{"compound": "ZrCu9In2", "space_group": "R-3m, No. 166", "method": "r2SCAN", "bulk modulus K [GPa]": 135}